Computed values

## hydrogenated amorphous silicon carbonitride (SiCN:H) with 39% H (modelled as Si36N22C28H54), reaction Si-C + H2O → Si-OH + H-C of one molecule with one Si-C bond, at one 1.92 Å bond picked for a low transition state, with the attacked Si bonded to 2 N and 2 C, and the leaving C to 1 H and 3 Si at angles of 93°, 102° and 146° to the bond
r²SCAN on r²SCAN+rVV10 geometries results
remark: not checked against measurements; the glass is a bond-switching model
pre-reactive complex energy relative to the separated reactants (free molecule and empty glass): -0.27 eV